{"compound": "Al₃GaSb₂Bi₂", "space_group": "Fmm2", "system": "-2% [010] uniaxial strain", "method": "HSE06", "calculated bandgap energy [eV]": 0.71}
{"compound": "MgZn₂SeTe₂", "space_group": "Imm2", "method": "MN15", "calculated bandgap energy [eV]": 3.52}